{"formula": "oxygen vacancy in amorphous indium–gallium–zinc oxide (In:Ga:Zn atomic ratio 1:2:1)", "case": "171-atom sample no. 3, Fermi level at the conduction band minimum, against ½O2", "xc": "HSE06 (relaxed in HSE06)", "remark": "a learned potential made the glass; not checked against measurements; the highest saddle's energy is only estimated; corrected for the glass's own relaxation", "formation plus migration energy for long-range diffusion, from the lowest-energy site, charge state +2 [eV]": 4.16}
{"formula": "single Cu adatom on Cu(111) with 25% of the surface-layer atoms replaced by Mo", "xc": "transition-state theory on RPBE with PBEsol's prefactor", "remark": "not checked against measurements; the added element's arrangement is assumed; the prefactor is assumed, and may be tenfold off", "adatom-surface atom exchange rate per path at 25 °C [s⁻¹]": 12000, "adatom-surface atom exchange rate per path at 100 °C [s⁻¹]": 580000, "adatom-surface atom exchange rate per path at 250 °C [s⁻¹]": 4.6e+07, "adatom-surface atom exchange rate per path at 400 °C [s⁻¹]": 5.2e+08}
{"formula": "InGaZnO4 in the amorphous phase", "case": "O atom (bonded to 2 In, 1 Ga and 1 Zn at 1.98 to 2.23 Å), defect-free, quenched sample 6", "xc": "r2SCAN with semicore states", "remark": "such values missed their lab check; a learned potential made the glass", "C_Q(¹⁷O) [MHz]": -3.03}
{"formula": "a-SiO2 (4.1 OH/nm²)", "case": "reaction O-H* + RuCp2 → O-Ru(C5H5)* + CpH (RuCp2 = bis(cyclopentadienyl)ruthenium) at a full inhibitor layer of butylphosphonic acid (bound by BuPO3H2 + OH* → PC4H10O3* + H2O; 3.4 per nm²), 1.45 nm² cell, gas at 10 Pa", "xc": "transition-state theory on ωB97M-V//r2SCAN+rVV10", "remark": "not checked against measurements; a structure isn't fully relaxed; from a constrained structure, not a true saddle; one patch of a glass that a learned potential made; the final products' energy is unknown; the slab has a lower form; with estimated vibrations", "lg(r_net / s⁻¹) per site, competing pathways excluded, T = 150 °C": -73.8, "lg(r_net / s⁻¹) per site, competing pathways excluded, T = 250 °C": -59.9, "lg(r_net / s⁻¹) per site, competing pathways excluded, T = 350 °C": -50.4}